alpha-gallium nitride, substitutional As on the Ga site, defect charge +1, electron spin 1/2, point symmetry close to C_3v by PBEsol on HSE06 geometries (remark: this charge is never the stable one) -> net unpaired spin on all arsenic atoms combined 0.19 electrons, net unpaired spin on all gallium atoms combined 0.08 electrons, net unpaired spin on all nitrogen atoms combined 0.73 electrons
alpha-quartz silica (P3$_2$21, #154), substitutional C on the Si site complexed with substitutional As on the Si site, defect charge 0, electron spin 1/2, point symmetry ~C1 by DFT-HSE06 (remark: this charge is never the stable one) -> net unpaired spin on all arsenic atoms combined 0.38 electrons, net unpaired spin on all carbon atoms combined 0.00 electrons, net unpaired spin on all oxygen atoms combined 0.61 electrons, net unpaired spin on all silicon atoms combined 0.01 electrons
zinc-blende GaAs (F-43m), vacancy of Ga, charge -1, spin 1, about C3v symmetry by r2SCAN on HSE06 geometries (remark: probably depends on the cell's size) -> net unpaired spin on all arsenic atoms combined 1.73 electrons, net unpaired spin on all gallium atoms combined 0.27 electrons
monoclinic gallium oxide, substitutional As on the O site, net charge +2, electron spin 1/2, host O site with 3 bonds to Ga averaging 1.91 Å, symmetry close to C1 by DD-PBE0 on HSE06 geometries (remark: this charge is never the stable one) -> net unpaired spin on all arsenic atoms combined 0.56 electrons, net unpaired spin on all gallium atoms combined 0.11 electrons, net unpaired spin on all oxygen atoms combined 0.33 electrons
4H-silicon carbide (P6$_3$mc, #186), vacancy on the C sublattice complexed with substitutional As on the Si site, 4H polytype, C(h) and Si(h) sites, q = +2, S = 1/2, ~C_3v by DFT-HSE06 -> net unpaired spin on all arsenic atoms combined 0.23 electrons, net unpaired spin on all carbon atoms combined 0.31 electrons, net unpaired spin on all silicon atoms combined 0.46 electrons
wurtzite zinc oxide, substitutional As on the O site, charge state 0, total spin 1/2, point group approx. Cs by r2SCAN on HSE06 geometries -> net unpaired spin on all arsenic atoms combined 0.49 electrons, net unpaired spin on all oxygen atoms combined 0.30 electrons, net unpaired spin on all zinc atoms combined 0.21 electrons
silicon-I, vacancy complexed with a substitutional As dopant, charge state 0, total spin 1/2, point group approx. Cs by PBEsol on HSE06 geometries -> net unpaired spin on all arsenic atoms combined 0.01 electrons, net unpaired spin on all silicon atoms combined 0.99 electrons
C (Fd-3m), As on C's site next to a vacancy of C, charge 0, spin 1/2, about C2h symmetry by r2SCAN on HSE06 geometries -> net unpaired spin on all arsenic atoms combined -0.01 electrons, net unpaired spin on all carbon atoms combined 1.01 electrons